Simulation summary

Calculations on a free-standing α-Ga2O3(01-12) slab (corundum, R-3c) with 8 cation layers (clean slab, indexed to a 5.0 × 5.0 × 13.4 Å bulk cell) with r2SCAN+rVV10 (remark: not checked against measurements) yield a surface stress f along the 4.99 Å cell axis (f > 0 for tension) of -0.21 N/m, a surface stress τ transverse to the 4.99 Å unit-cell edge (τ > 0 tensile) of 1.56 N/m and a shear surface stress abs(f12) (axis 1 along the 4.99 Å lattice vector) of 0.00 N/m.